trigonal InAl₅N₆ [P3m1, No. 156] by DFT-r2SCAN => calculated bandgap energy 1.9 eV
monoclinic FeZn₁₃ [C2/m, No. 12] by DFT (LDA) => N(E) within ~0.4 eV of EF 0.307 states/eV per atom, spin polarisation in the vicinity of the Fermi level -9.81 %, maximum local spin moment 0.527 μB
tetragonal SrAl₂TiO₆ [P4/mmm, No. 123] by DFT-PBEsol => average volume per atom 10 Å³/atom
brownmillerite Sr₂In₂O₅ [Ima2, No. 46], ε_[100] = -0.8%, uniaxial by DFT-PBE (remark: doubtful) => hole effective mass mh* harmonically averaged over directions 0.797 mₑ
orthorhombic In₂AlAs₂Sb [Imm2, No. 44], ε_[001] = +2.4%, uniaxial by DFT-r2SCAN => average volume per atom 29 Å³/atom
cubic PdIn [Pm3̄m, No. 221] by DFT-PBEsol => unit-cell parameter a 3.248 Å, ρ_calc 10.72 g/cm3, mean NN distance 2.813 Å, shortest Pd–X distance (X in the first shell) 2.813 Å, maximum first-shell Pd–neighbour separation r_max 2.813 Å; vs expt.: a = 3.22 Å (CsCl type)
tetragonal Sr₂TiRuO₆ [P4/mmm, No. 123], +2.4% biaxial strain parallel to (100) by DFT-PBEsol => magnetic moment 0.0 Bohr magnetons per atom
hexagonal OsBC [P6̄m2, No. 187] by DFT-PBE => ρ_calc 12.48 g/cm3, mean NN distance 1.946 Å, unit-cell parameter a 2.709 Å, cell length c 4.459 Å, ⟨dNN⟩ (Os site, 12-fold coordination) 2.716 Å